Computed values

## monoclinic FeCoSb₄ (110) surface in P2/m, monoclinic, 5.6 Å film
PBEsol results
work function Φ: 4.24 eV

## Ga4AlBAs4Sb2 in Cm
r2SCAN results
mean atomic volume: 22.9 Å³ per atom

## tetragonal Nb₃W₂Mo (110) surface in P4mm, tetragonal, 4.5 Å film
PBEsol results
γ_surf: 2.92 J m⁻²

## trigonal ScInAl₆N₈ in P3m1, trigonal, neutral nitrogen vacancy (V_N) (site 4 of 8), 48-atom cell
r2SCAN results
mean outward NN displacement Δr around the defect: 0.020 Å
maximum change in position of a host atom: 0.057 Å

## HfZrPd2Ge2 in Pmn21
GAM results
calculated E_gap: 0.00 eV

## tetragonal MgIn₂Po₄ in I4̄, tetragonal, sodium-for-magnesium substitution (Na_Mg), 1 in 5
r2SCAN results
calculated widest gap in the density of states around EF: 0.767 eV
calculated HOMO-LUMO energy gap ΔEHL: 0.000 eV

## BaMg2Ag4 in I4/mmm
mBEEF results
density of states within about 0.4 eV of the Fermi energy: 0.366 states/eV per atom

## MgCd2HgS4 in I-42m, Ag substituting for Mg, 1 in 4
TM results
remark: doubtful
cell spin magnetic moment: 0.333 μ_B
largest atomic spin magnetic moment: 0.063 μ_B

## tetragonal TaNi₂Al₃ (110) surface in P4/mmm, tetragonal, 4.0 Å film
HISS+SOC results
calculated E_gap: 0.00 eV

## tetragonal ScTi₂Al₄ in I4/mmm, tetragonal, zirconium-for-titanium substitution (Zr_Ti), 1 in 8
r2SCAN results
density of states within about 0.4 eV of the Fermi energy: 0.820 states/eV per atom

## cubic Zr₂MoCu in Fm3̄m, cubic, tungsten-for-molybdenum substitution (W_Mo), 1 in 8
MS-B86bl results
density of states within about 0.4 eV of the Fermi energy: 0.711 states/eV per atom

## orthorhombic Bi₁₂O₆GeS₁₁ in Cmm2, orthorhombic
r²SCAN+rVV10 results
a-axis length: 5.593 Å
b-axis lattice constant: 16.72 Å
c-axis lattice parameter: 14.11 Å

## monoclinic CdSbO₂F in P2₁/m, monoclinic
rVV10 results
remark: without LO-TO splitting
top zone-centre optical mode: 616 cm^-1

## orthorhombic Sc₃BiTe₂ (001) surface in Immm, orthorhombic, 18.6 Å film
PBEsol results
work function Φ: 3.27 eV

## trigonal Hf₂TaSe₄Te₂ in P3m1, trigonal, neutral selenium vacancy (V_Se) (site 2 of 4), 36-atom cell, from the pure elements
r2SCAN results
remark: doubtful: it includes the strain energy of another functional's geometry
E_f: 4.14 eV

## trigonal ZrRuI₆ in P31m, trigonal, titanium-for-zirconium substitution (Ti_Zr), 1 in 6
HSE06+D3(BJ) results
energy of substitution: 1.13 eV